First-principles data

When PbO2 (Pbcn) is measured, the formation enthalpy is -63.2 kcal/mol, or -0.914 eV/atom (α, 298 K). r2SCAN meta-GGA predicts that α-PbO2 has a formation energy of -0.96 eV per atom. DD-r2SCANH with spin-orbit coupling predicts that luzonite-type In0.25Ga0.75P (space group #215) has a theoretical band gap of 2.11 eV. r2SCAN meta-GGA predicts that huntite-type TbGa3(BO3)4 has a bulk modulus of 197 GPa. HSE06+TS (on r2SCAN+D4's structures) gives Bi2OSe2 (space group P4/nmm) (scheme: MBD-FI, parts: layers) an exfoliation energy in HSE06+TS of 32.6 meV/Å². r2SCAN meta-GGA gives Tb2Ni2Zn (space group #71) a volume of 18.2 Å³ per atom. r2SCAN+U gives the (111) surface plane of In3VO6 (space group #206) (on: cation) (remark: with the H2O split) an adsorption energy of H2O on a metal or metalloid ion of -1.15 eV and an adsorption energy of CO on a metal or metalloid ion less that of H2O of 0.62 eV. r2SCAN+rVV10 gives ErSF (space group #129) a formation energy of -3.42 eV per atom. an optimally tuned hybrid (PBE-based) gives K3AlO3 (space group #12) a theoretical excess of the least direct gap over the band gap, by the optimally tuned hybrid of 0.02 eV, a tuned share of exact exchange at short range of 32.2 % and a spread of the Wannier function that it's tuned on of 1.14 Å².